First-principles data

Crystal & Symmetry & Case & Theory & Result \\
\hline
Nb2S & P4/nmm & - & rVV10 & density of states within about 0.4 eV of the Fermi energy 0.627 states/eV per atom; ω$_{max}$(Γ) of the simulation cell 323.0 cm⁻¹ \\
Hf3Au6Zn2Ga & Immm & - & DFT (PBEsol) & density of states within about 0.4 eV of the Fermi energy 0.324 states/eV per atom \\
W-Mo compound W$_{5}$Mo & Cmmm & - & N12 & density of states within about 0.4 eV of the Fermi energy 0.513 states/eV per atom \\
Zr$_{6}$CN$_{5}$ & P$\bar{3}$1m & on the lattice of Nb6CN5 & DFT (r2SCAN) & density of states within about 0.4 eV of the Fermi energy 0.273 states/eV per atom \\